With r2SCAN meta-GGA, we obtain for SrPt4Bi6 [C2/c] a near-Fermi-level density of states (DOS, window half-width ≈ 0.4 eV) of 0.273 states/eV per atom. With DFT-LDA, we obtain for Ge$_4$SeTe$_3$ [Cm, #8] (remark: doubtful: the gap is so narrow that the bands may be inverted) a harmonic mean of the directional hole effective masses of 0.069 m₀. Calculations on Ta$_3$Si$_4$Ge$_2$ [C2, #5] with PET-OMAD-S (machine-learned potential) yield a heat of formation of -0.48 eV per atom. Calculations on Hf$_2$SrBaO$_6$ [R3m, #160] (same cell size and shape as BaSrTi$_2$O$_6$) with GGA-PBEsol yield a mean nearest-neighbor separation of 2.133 angstrom and an average distance from the Hf site to its 6 nearest neighbors of 1.971 angstrom.